PBEsol on r2SCAN+rVV10 geometries gives (K, Ta) co-doped Ruddlesden-Popper Sr3Ti2O7 (1 K on Sr sites and 1 Ta on Ti sites per 2 formula units) (lowest arrangement found, stress-free, space group Amm2, the ideal Ruddlesden-Popper cell's axes a ≤ b) (remark: not checked against measurements) a site-averaged aa component of the O Born effective charge tensor of -3.00 e, an average O Born charge Z* parallel to b of -3.00 e and a ⟨Z*cc⟩ of O of -2.68 e. a collision-limit estimate on ωB97M(2)//PBE0-D3(BJ) predicts that the gas-phase reaction BF → B + F (remark: not checked against measurements) has an upper limit of log10 k∞ (k∞ in s⁻¹) at 200 °C of -67.6, an upper limit of log10 k∞ (k∞ in s⁻¹) at 300 °C of -53.0 and an upper limit of log10 k∞ (k∞ in s⁻¹) at 400 °C of -42.7.